Calculated properties

With transition-state theory on optB88-vdW//r2SCAN+rVV10 (no better than guessing on published processes), we obtain for the initial uptake of tricarbonyl(2,3-dimethylbutadiene)ruthenium with no inhibitor on Mo(110), with half a layer of O in threefold hollows (2×1) versus methylated amorphous SiO2 (a model of SiOCH), with 2.8 Si-CH3 and 1.4 OH per nm² (precursor at 10 Pa) (remark: r2SCAN+rVV10 missed its lab check on sticking probabilities; first steps on ideal surfaces, not a film's selectivity; one patch of a glass that a learned potential made; the slab may have a lower form; this approach missed its lab check on selectivity; uptake on O-covered Mo may be too high; uptake on SiOCH may be too low) a log10 of the uptake rate on O-covered Mo over that on SiOCH (150 °C) of 10.5.